At the harmonic transition-state theory on r2SCAN+rVV10//rev-vdW-DF2 level, SiCl₂* → SiCl* + Cl* on Ru(0001) (remark: the same calculation in rev-vdW-DF2 missed its lab check on barriers) shows a log10 of the forward rate coefficient in s⁻¹ at 200 °C of 11.9, a log10 of the forward rate coefficient in s⁻¹ at 300 °C of 12.0, a log10 of the forward rate coefficient in s⁻¹ at 400 °C of 12.1, a base-10 logarithm of the per-site reverse rate constant in s⁻¹ at 300 °C and unit coverages of 4.2 and a log10 γ at 300 °C, γ = reaction probability per gas-surface collision of 0.0. At the harmonic transition-state theory on optB88-vdW//rev-vdW-DF2 level, the reaction CH3OH* → CH2OH* + H* on Mo(110) precovered with 2.3 (Cp) per nm² (1.75 nm² cell) (remark: the same calculation in rev-vdW-DF2 missed its lab check on clean surfaces' barriers) shows a log10 of the forward rate coefficient in s⁻¹ at 200 °C of 5.1, a log10 of the forward rate coefficient in s⁻¹ at 300 °C of 6.4, a log10 of the forward rate coefficient in s⁻¹ at 400 °C of 7.3 and a base-10 logarithm of the per-site reverse rate constant in s⁻¹ at 300 °C and unit coverages of 2.0.